{"compound": "interstitial O in amorphous In-Ga-Zn-O with an In:Ga:Zn atomic ratio of 2:1:1", "method": "DFT-HSE06", "remark": "a learned potential made the glass; not checked against measurements, and a related check on crystals missed", "RMS deviation of E(0/-2) − EV from its site average [eV]": 0.18}